First-principles data

Formula, Symmetry, Case, Theory, Computed electronic band gap [eV]
Cu₅Ge (copper germanide), C2/m, "(100) face, 15.3 Å thick film", HSE06 hybrid DFT, 0.0
WNi3Zn2, P4/mmm, -, vdW-DF-cx, 0.0
Ni₈Ga₂Sb (nickel gallium antimonide), C2/m, "(001) face, 5.5 Å thick film", PBEsol+DMFT, 0.0
Ga₆Y₆Se₂S, C2/m, -, DFT (PBEsol), 0.0